Calculated properties

Within HSE06, CaBa2Br6 (space group R-3m) is found to have a theoretical band gap of 5.2 eV.
Within r2SCAN+D3(BJ), CsRbKSb (space group F-43m) is found to have a theoretical band gap of 1.6 eV.
Mg4CdZnO6 (space group P-3m1) was studied in M06-HF, where its theoretical band gap equals 11.6 eV.
Within DSH, Ba2H2O2ClBr (space group P3m1) is found to have a theoretical band gap of 7.8 eV.
FrLuSe2 (space group R-3m) (biaxial ε∥ = -0.8%, (10-10) plane) was studied in SCAN+rVV10, where its theoretical band gap equals 2.0 eV.
Pb3GeS3Se (space group R3m) was studied in HISS, where its theoretical band gap equals 0.9 eV.
LaScCu2O4 (space group P-3m1) was studied in mBEEF, where its theoretical band gap equals 2.6 eV.
Within HSEsol, Au3PS4 (space group Pmn21) is found to have a theoretical band gap of 2.0 eV.